First-principles data

At the transition-state theory with Eckart tunneling on r2SCAN-D4//ωB97X-D3(BJ) level, the gas-phase silylation reaction IrCl(CO)₃ + SiH₂Cl₂ → Ir(SiHCl₂)(CO)₃ + HCl (remark: not checked against measurements) shows a log10 k_HPL at 100 °C (k in cm³/molecule/s) of -19.5, a log10 k_HPL at 200 °C (k in cm³/molecule/s) of -18.5, a log10 k_HPL at 300 °C (k in cm³/molecule/s) of -17.8 and a log10 k_HPL at 400 °C (k in cm³/molecule/s) of -17.4. According to r2SCAN+rVV10, Hf₀.₇₅Zr₀.₂₅O₂:Ca (Pca2₁, 3.12% cation-site substitution, 1.56% of O sites vacant for charge balance) (σ = 0, Hf₂₃Zr₈CaO₆₃ SQS (one configuration), monodomain, direction 1 = longest axis, direction 3 = +P defined from the fluorite structure) (remark: not checked against measurements) has a piezoelectric coefficient e33 of -1.36 C m⁻², a piezoelectric coefficient e31 of -1.31 C m⁻², a piezoelectric coefficient e32 of -1.53 C m⁻², a piezoelectric coefficient e15 of -0.20 C m⁻² and a piezoelectric coefficient e24 of 0.61 C m⁻². According to detailed balance with unit sticking on RPBE//rev-vdW-DF2, AlH₂(N(CH₃)₂)/Ni₂Al₃(101̄1) (Al-terminated) (remark: the same calculation in rev-vdW-DF2 missed its lab check on binding energies) has a log10 k_des (s⁻¹) at 200 °C of -0.5, a log10 k_des (s⁻¹) at 300 °C of 2.7 and a log10 k_des (s⁻¹) at 400 °C of 4.9. At the TASK on r2SCAN geometries level, InGaZnO₄ (space group R3m) doped with 1.4×10²¹ cm⁻³ P on 11.1% of the Zn sites (Ga/Zn layer-ordered crystal, periodic neutral dopants on Cs sites, pristine r2SCAN cell, no SOC) (remark: not checked against measurements; the host is distorted throughout the cell; another form is close in energy, and other methods may prefer it) shows a ΔE of the lowest split CBM level (doped minus undoped) of -1.476 eV, a spectral weight of the lowest sublevel of the split CBM of 18 %, a shift of the second-lowest split CBM level upon doping of 0.155 eV and a CB-edge spectral weight in the 2nd-lowest split level of 76 %. At the r2SCAN-D4/SMD//B3LYP-D4 level, HF-mediated Ga–As bond scission in the GaAs model cluster Ga(OH)₂(H₂O)-AsH₂ in water (6 additional explicit water molecules, 1 M etchant, pathway in which the metal first binds the incoming group) (remark: this method missed its lab check; the change with temperature is unreliable; the metal has fewer neighbors than in many solids, so may react far more easily than its film; the metal may hold too few waters; ωB97M-V's barriers on metals are below measured ones) shows a base-10 logarithm of the per-bond Eyring rate in s⁻¹ at 80 °C and an etchant concentration of 1 mol L⁻¹ of 3.1. According to r2SCAN, Sn replacing P (Sn_P) in zinc blende aluminum phosphide (F4̄3m) (net charge: +1, number of unpaired electrons: 2) (remark: rough, as its electronic state depends on the k-points) has a shortest Sn–Al interatomic distance of 2.57 Å, a k_stretch(Sn–Al) for the nearest Al of 7.6 eV/Å², a d(Sn–Al) for the 2nd–4th nearest Al atoms of 2.70 Å and a Sn–Al stretching force constant for the 2nd to 4th nearest Al atoms of 2.9 eV/Å². At the HSE06 ΔSCF on r2SCAN+rVV10 geometries level, a Ga atom (in C2H6GaO; bonded to O and C, and to 2 O of the surface) of the adsorbed product of the step O-GaEt2* + H2O → O-GaEt(OH)* + C2H6 (earlier: GaEt3 binds at O-H and loses Et as C2H6) on hydroxyl-terminated bixbyite In₂O₃(111) with 3.4 bridging OH groups per square nanometer (θ = 0.56 nm⁻²) (remark: not checked against measurements; the product may have lower forms) shows a Ga 2p3/2 core-level binding-energy shift relative to Ga bonded to 3 C in gaseous GaEt3 of -1.25 eV. At the HSE06 + transition-state theory with r2SCAN prefactors level, H_i in a-Ga-Zn-O (Ga:Zn = 2:1) (168-atom cell, configuration 8) (remark: a learned potential made the glass; the activation energy is too high, to judge by measurements) shows a log10 D_eff [cm²/s] (T = 300 °C, EF = CBM, trapping at q = -1) of -12.1 and a log10 D_eff [cm²/s] (T = 400 °C, EF = CBM, trapping at q = -1) of -10.6. According to r2SCAN+rVV10, Sr₅Ti₄O₁₃:La,Na (RP structure, 2 La_Sr and 2 Na_Sr per 2 f.u.) (lowest-energy configuration found, zero stress, space group P1) (remark: not checked against measurements; its symmetry isn't settled) has an O-projected weight of the valence band edge of 0.98 and a CBM Ti fraction of 0.95. At the RPBE//r2SCAN+rVV10 level, the reaction Sn-O-H* + ZnEt2 → Sn-O-ZnEt* + C2H6 (next cycle's ligand exchange; following O-H* + SnCl4 → O-SnCl3* + HCl and then O-SnCl3* + H2O → O-SnCl2(OH)* + HCl and then O-SnCl2(OH)* + H2O → O-SnCl(OH)2* + HCl and then O-SnCl(OH)2* + H2O → O-Sn(OH)3* + HCl; the grafted Sn is bonded to one O and one OH of the surface) on OH-terminated α-cristobalite SiO₂(101) with 4.9 OH nm⁻² as single silanols (periodic cell with a 1.63 nm² cross section) (remark: r2SCAN+rVV10 missed its lab check on barriers; the starting surface has a lower form) shows an energy barrier relative to the adsorbed reactants of 0.32 eV, a barrier height measured from the separated reactants of 0.81 eV, an Ea,rev (from adsorbed products) of 1.59 eV and an overall activation energy (maximum energy increase from any state to any later state, including desorption) of 0.81 eV. According to PBEsol on r2SCAN geometries, solute Bi atoms in TiN (titanium nitride) (Fm3̄m) (rich limits from the elemental reference phases or the onset of spontaneous vacancy formation, neglecting secondary compound phases) (remark: the same calculation in r2SCAN missed its lab check) has an equilibrium activation energy Q for diffusion via Ti vacancies in the Ti-rich limit, measured from its lowest-energy site of 5.76 eV, an equilibrium Ea for N-vacancy-assisted diffusion from the ground-state site, Ti-rich of 4.18 eV, an equilibrium Ea for Ti-vacancy-assisted diffusion from the ground-state site, N-rich of 3.23 eV and an equilibrium activation energy Q for diffusion via N vacancies in the N-rich limit, measured from its lowest-energy site of 11.80 eV. According to LAK on r2SCAN geometries, an O atom (bonded to 3 In; 3.73 Å from the defect) at an O vacancy (charge +2; the missing O was bonded to 4 In; nearest metals In at 2.1 Å, In at 2.4 Å, In at 2.4 Å, In at 2.7 Å and In at 3.6 Å) in amorphous phase of In-Ga-Zn-O with 10:1:1 cation stoichiometry (remark: such values missed their lab check; a learned potential made the glass) has a NQCC C_Q for ¹⁷O of 5.16 MHz. At the harmonic transition-state theory on optB88-vdW//rev-vdW-DF2 level, the reaction HCOOH* → CHOH* + O* on Ir(111) precovered with 1.9 (EtCp) per nm² (1.61 nm² cell) (remark: the same calculation in rev-vdW-DF2 missed its lab check on clean surfaces' barriers) shows a log10 of the rate constant of the forward reaction in s⁻¹ at 200 °C of 1.5, a log10 of the rate constant of the forward reaction in s⁻¹ at 300 °C of 3.0, a log10 of the rate constant of the forward reaction in s⁻¹ at 400 °C of 4.1 and a log10(k_rev/s⁻¹) at 300 °C, per site at unit coverages of 6.8. At the r2SCAN on HSE06 geometries level, Mn replacing Zr (Mn_Zr) in monoclinic zirconia (P2₁/c) (charge +1, spin 2, about C1 symmetry, nucleus: O with 1 Mn at 2.05 Å and 2 Zr at 2.36 to 2.37 Å, 2.05 Å from the atom with the most spin) shows a ¹⁷O nuclear quadrupole coupling e²Qq/h of -11.6 MHz and a Voronoi spin population of the atom of 0.772 electrons. At the HSE06 level, La replacing Hf next to an interstitial H atom (La_Hf–Hᵢ) in ferroelectric orthorhombic hafnium oxide (charge +1, spin 1/2, about C1 symmetry, nucleus: La with 8 O at 2.25 to 2.91 Å and 1 H at 2.87 Å, part of the defect, 2.3 Å from the atom with the most spin) (remark: a lower, rearranged state exists; the electron may be partly the host's own) shows a Voronoi spin population of the atom of 0.033 electrons, an atomic s spin population ρs (PAW sphere) of 0.004 electrons, a local p-channel spin population (PAW-sphere projection) of 0.020 electrons, a d contribution to the site's PAW-sphere spin magnetisation of 0.007 electrons and a f-electron spin density integrated over the atomic PAW sphere of 0.005 electrons. According to r2SCAN, a Ga atom (bonded to 4 O; 3.29 Å from the defect) at an O vacancy with one H 4.2 Å away (charge -1; as H on metal; the missing O was bonded to 2 In, 1 Ga and 1 Zn; the metals nearest to the vacant site are In at 1.6 Å, In at 2.0 Å, Zn at 2.2 Å, Ga at 3.3 Å and Ga at 3.4 Å) in InGaZnO₄ in the amorphous state (remark: not checked against measurements; a learned potential made the glass; metals trap two of the electrons, and in HSE06 such forms are almost never as stable as charge +1; without the cell's charged background, about 0.2 eV higher per unit of positive charge; with the core hole its sign may differ) has a Ga 1s BE shift (initial state only) vs. mean Ga BE of the defect-free film of -0.29 eV and an initial-state contribution to the Ga 1s binding energy shift, referenced to the same atom with no defect present of -0.03 eV. At the binary-encounter-Bethe (BEB) theory on G0W0 levels//ωB97X-D3(BJ) level, gaseous GeH2F (name: fluorogermyl radical) (remark: not checked against measurements) shows a total electron ionization cross section at 10 eV of 0.0550 Å², a total electron ionization cross section at 12 eV of 0.253 Å², a total electron ionization cross section at 15 eV of 0.689 Å², a total electron ionization cross section at 20 eV of 1.82 Å², a total electron ionization cross section at 30 eV of 3.51 Å² and a total electron ionization cross section at 50 eV of 4.87 Å². According to ωB97M-V/C-PCM//B3LYP-D4, the aqueous cleavage of the Ga-O bond of Ga(OH)2(H2O)-OSn(OH)3 (a cluster model of an oxide of In, Ga, Zn or Sn, such as IGZO or ITO) by H2O2 (keeping its O-O bond) (3 additional explicit water molecules, 1 M etchant, pathway in which the metal first binds the incoming group) (remark: this method missed its lab check; the change with temperature is unreliable; the metal has fewer neighbors than in many solids, so may react far more easily than its film; the metal may hold too few waters; ωB97M-V's barriers on metals are below measured ones; forms with a further bridge, which can be much lower, were left out) has a base-10 logarithm of the per-bond Eyring rate in s⁻¹ at 80 °C and an etchant concentration of 1 mol L⁻¹ of 4.9. At the RPBE level, PH₃ adsorbed on the clean TiC(100) surface (molecularly adsorbed at 0.82 per nm²) (remark: at best metastable, as a reacted form is lower in r2SCAN+rVV10) shows a length of the shortest adsorbate-to-surface P-Ti bond of 2.74 Å. According to DD-RSH-CAM, an interstitial Fe atom (Feᵢ) in WO₃ (tungsten trioxide) (P2₁/c) (remark: a lower state may be missing; a less sure level; less sure for a partly filled d or f shell; an unsure finite-size correction; a charge may not be stable; this method missed its lab check) has a (6+/3+) charge transition level above the VBM of 1.15 eV and a (6+/3+) charge transition level below the CBM of 2.71 eV. At the r2SCAN level, an In atom (bonded to 6 O; 2.62 Å from the defect) at interstitial H (charge +1; as a hydroxyl; nearest metals Ga at 2.3 Å, Ga at 2.6 Å, In at 2.6 Å, In at 3.0 Å and Ga at 3.0 Å) in amorphous phase of In-Ga-Zn-O with 2:3:1 cation stoichiometry (remark: such values missed their lab check, which had only other elements; a learned potential made the glass) shows a C_Q (e²qQ/h) of ¹¹⁵In of -332 MHz and an EFG tensor asymmetry of 0.43. According to HSE06, S on As's site next to a vacancy of Ga in zinc-blende GaAs (F-43m) (charge 0, spin 1, about Cs symmetry, nucleus: S with 3 Ga at 2.37 Å, part of the defect, 4.01 Å from the atom with the most spin) (remark: the ground state is unsure; the isotropic part lacks core polarization) has a ³³S hfcc a_iso of -0.71 MHz and an anisotropic ³³S hyperfine parameter b (A∥ = a + 2b) of -0.18 MHz. At the TASK level, C interstitial near the polar-face interfaces of SiO₂ on 4H-SiC, model 3 (0.9 Å into the amorphous SiO2 from interface 1, the Si face, (0001), of 4H-SiC against SiO2, bonded to 1 C + 1 H at charge +2, bonded to 1 C + 1 H + 1 Si at charge -2) (remark: one site in one model; shallow levels aren't counted; the defect moves or rebonds away from this site) shows a stable charge state at the VBM of 4H-SiC of 2 e and a stable charge q for a Fermi energy at the 4H-SiC conduction-band edge of 0.00 e. According to LAK on r2SCAN geometries, an O atom (bonded to 4 In; to 3 In without the defect; 3.42 Å from the defect) at an O vacancy holding one H (charge -1; as H on metal; the missing O was bonded to 4 In; nearest metals In at 1.7 Å, In at 1.8 Å, In at 2.2 Å, In at 2.4 Å and Zn at 3.2 Å) in amorphous phase of In-Ga-Zn-O with 5:1:3 cation stoichiometry (remark: such values missed their lab check; a learned potential made the glass; it may ionize in a larger cell; metals trap two of the electrons, and in HSE06 such forms are almost never as stable as charge +1) has a NQCC C_Q for ¹⁷O of 2.88 MHz. According to ωB97X-D3(BJ), an intermediate of the gas-phase ligand exchange MoH2(EtCp)2 + AlH3 → MoH3(EtCp) + AlH2(EtCp) (singlet, with both the old and the new bonds) has an Al–C distance (bond formed in the reaction) of 1.96 Å and a Mayer bond order for the aluminum–carbon bond established in the course of the reaction of 0.99. According to r2SCAN, polar orthorhombic (Pca21) ZrO2 with Ga on 6.25% of the cation sites and compensating vacancies on 1.56% of the O sites ((111) film at +1% biaxial strain, one quasi-random Zr30Ga2O63 cell, uniform polarization reversal with oxygen crossing the cation planes, through Pbcm) (remark: the same calculation in r2SCAN+rVV10 missed its lab check; real films switch at far lower fields) has an intrinsic coercive field from the maximum slope of the switching path, forward of 15.2 MV/cm and an intrinsic coercive field from the maximum slope of the switching path, backward of 14.4 MV/cm. According to r2SCAN ΔSCF on HSE06 geometries, an O atom (bonded to 2 Si at 1.61 to 1.65 Å with an angle of 148°; 1.9 Å from the defect's centre; 0.3 Å into the amorphous SiO2 from the interface) at a regular Si-Si bond with added H and OH (charge 0; 1.0 Å into the Si from the interface) in a stack of nitrided SiO2 on Si(001) (remark: atoms' shifts narrowly missed their lab check; one small model of the interface) has an O 1s binding energy shift with respect to the same atom without the defect of 0.16 eV. According to r2SCAN with a full core hole, an O atom (of a hydroxyl; neighbours Zn at 2.03 Å (which has 4 O), In at 2.22 Å (5 O), Ga at 2.27 Å (5 O); H at 0.975 Å; 0.98 Å from the defect) at interstitial H (charge +1; as a hydroxyl; nearest metals Zn at 2.2 Å, Zn at 2.4 Å, In at 2.6 Å, Zn at 2.6 Å and Ga at 2.9 Å) in amorphous phase of In-Ga-Zn-O with 1:3:2 cation stoichiometry (remark: such values missed their lab check; a learned potential made the glass) has an O K-edge NEXAFS onset shift referenced to the same atom without the defect of 1.28 eV and an E_centroid(with defect) − E_centroid(without defect) for the same atom's O K-edge absorption of 0.59 eV. At the HISS level, B on Si's site next to C on Si's site in β-Si3N4 (P63/m) (net spin 1 μB at charge -2 and 0 μB at charge -3) (remark: the pair isn't bound at some charges) shows a mass-weighted displacement ΔQ between charge states -2 and -3 of 3.56 amu^½ Å and a largest single-atom relaxation between charge states -2 and -3 of 0.77 Å. According to HISS, Pt replacing In (Pt_In) in InP (indium phosphide) (spin-polarized, total moment 2 μB at charge state +1 and 3 μB at charge state 0) (remark: the spin is unsure; such values missed their lab check) has a Franck–Condon shift dFC in charge state +1, from the geometry of charge state 0 of 0.16 eV, a mean number of phonons emitted (Huang–Rhys factor) on relaxing in charge state +1 from the charge 0 geometry of 9.2, an effective phonon frequency ħΩ for charge state +1 in the +1/0 configuration coordinate diagram of 15 meV, a Franck–Condon shift dFC in charge state 0, from the geometry of charge state +1 of 0.18 eV, a mean number of phonons emitted (Huang–Rhys factor) on relaxing in charge state 0 from the charge +1 geometry of 10 and an effective phonon frequency ħΩ for charge state 0 in the +1/0 configuration coordinate diagram of 16 meV. At the HSE06 on r2SCAN geometries level, an In atom (bonded to 5 O at 2.08 to 2.29 Å) in amorphous phase of In-Ga-Zn-O with 3:1:1 cation stoichiometry (no defects, quench #6) (remark: such values missed their lab check, which had only other elements; a learned potential made the glass) shows a C_Q (e²qQ/h) of ¹¹⁵In of -210 MHz. At the r2SCAN on HSE06 geometries level, substitutional As next to a C interstitial (As_C–Cᵢ) in cubic diamond (carbon) (charge state +2, total spin 1/2, point group approx. Cs) shows a total net spin on arsenic atoms of 0.01 electrons and a total net spin on carbon atoms of 0.99 electrons.